According to PET-OMat-S (machine-learned potential), monoclinic Cr16CoNi (C2/m, no. 12) has an E_f of 0.1 eV/atom.

At the LDA level, YPSe4 (P-1) (remark: doubtful: it includes the strain energy of another functional's geometry) shows an E_f of -0.8 eV/atom.

At the HSE06 level, orthorhombic Pd6NiIn5 (Immm, no. 71) (remark: doubtful: it includes the strain energy of another functional's geometry) shows an E_f of -0.6 eV/atom.

At the r2SCAN level, trigonal InCdTiCl6 (P312, no. 149) shows an E_f of -1.5 eV/atom.

At the GAM level, FeCo4Ni3 (R3m) (remark: doubtful: it includes the strain energy of another functional's geometry) shows an E_f of 0.0 eV/atom.

According to r2SCAN, TiNi5 (F-43m) has an E_f of -0.2 eV/atom.

According to PBEsol, orthorhombic Na2CdBr4 (Cmmm, no. 65) has an E_f of -1.4 eV/atom.

According to PBEsol, orthorhombic Eu2MgZnAl6 (C222, no. 21) has an E_f of -0.3 eV/atom.